DFT results

Zn3Ta2O8 in C2/c
functional: HSE06, on the structure from r2SCAN
electronic contribution to the relative permittivity at the HSE06 level: 3.86

neodymium aluminum borate (NdAl3(BO3)4) in R32
functional: r2SCANh
remark: 4f levels left out
calculated E_gap: 6.88 eV

aluminum tetraoxycarbide (Al4CO4) in Cmc21
functional: a learned potential, harmonic, on a structure that the potential relaxed and DFT didn't
lowest Γ-point optical phonon frequency from a machine-learned potential (negative if imaginary): 160 cm-1
highest Γ-point phonon frequency without LO-TO splitting (machine-learning potential): 931 cm-1
lowest vibrational wavenumber among modes that double the unit cell (machine-learned force field, negative when imaginary): 97 cm-1
largest imaginary phonon frequency from a machine-learning potential (given as negative, 0 if none): 0 cm-1
highest phonon frequency from a machine-learned interatomic potential: 962 cm-1
first moment of the normalised phonon DOS from a machine-learned potential: 506 cm-1

(C5H5NBr)(BF4) in C2/c
functional: AMSET without the carriers' screening of phonons (r2SCAN's bands fitted to HSE06's, with spin-orbit coupling)
ratio of POP to total scattering rate for electrons in the pristine crystal at T = 600 K: 94 %
ratio of the maximum n-type power factor along the best axis to the worst-axis power factor at the same carrier concentration (AMSET, 600 K): 378.5
AMSET-calculated best-axis power factor (PF) at 600 K, maximized over electron concentration: 1.9 μW/(cm K²)
σ (AMSET, ne = 10¹⁹ cm⁻³, T = 600 K): 0.00 S/cm
electron drift mobility μ computed using AMSET at a carrier density of 10¹⁹ cm⁻³ and 600 K: 0.0 cm2/V·s

RbNa2NbO4 in I-42m
functional: r2SCAN
V/N: 16.7 Å³ per atom

Co2FeSi in Fm-3m, j: 0.2, double counting: fixed, bands: r2scan, kelvin: 600
functional: r2SCAN+DMFT at 600 K with J = 0.2 eV and a fixed double counting, paramagnetic, with an assumed rate for phonons
paramagnetic-state electrical resistivity at 600 K from dynamical mean-field theory: 82 μΩ-cm

strontium zinc oxide (SrZnO2) in Pnma
functional: Boltzmann equation in r2SCAN
fraction of the phonon thermal conductivity carried by interband tunneling at 300 K (r2SCAN BTE): 6.28 %
ratio of maximum to minimum directional lattice thermal conductivity at 300 K from the Boltzmann transport equation with the r2SCAN functional: 1.67
lattice thermal conductivity along the least conductive direction at 300 K (r2SCAN): 3.90 W/mK
average phonon linewidth-to-frequency ratio at 300 K from the Boltzmann transport equation with r2SCAN: 2.70 %
directionally averaged lattice thermal conductivity κL at 300 K from the r2SCAN phonon BTE: 5.23 W/mK

germanium telluride (GeTe) in Pnma
functional: perturbation theory (r2SCAN)
electronic relative permittivity εel provided to AMSET: 16.5

Fe13Ti7O30 in P1
functional: r2SCAN+U
calculated smallest direct gap: 0.83 eV

BaSiP2 in C2/c, (111) slab
functional: r2SCAN
surface energy σ: 0.67 J m⁻²

β-InSe in P63/mmc
functional: derived from AMSET without the carriers' screening of phonons (r2SCAN's bands fitted to HSE06's, with spin-orbit coupling), and from the phonons' Boltzmann equation (r2SCAN+rVV10)
maximum n-type thermoelectric figure of merit at 600 K (κL scaled from 300 K): 0.082

CaSb3O7 in P21/c, no spin
functional: r2SCAN
volumetric mass density: 5.29 g/cm3
E_coh per atom: 4.38 eV/atom
density of states at the Fermi energy: 0.095 per eV per atom